Computed values

## baddeleyite (ZrO₂), Si_Zr-C_O associate, charge +3, spin 1/2, on the O site with 3 Zr at a mean 2.09 Å, about C1 symmetry, nucleus: Zr with 7 O at 2.05 to 2.46 Å, 3.21 Å from the atom with the most spin
r²SCAN on HSE06 geometries results
quadrupole coupling eQVzz/h of ⁹¹Zr: -36.5 MHz
net spin on the atom (in its Voronoi cell): 0.016 electrons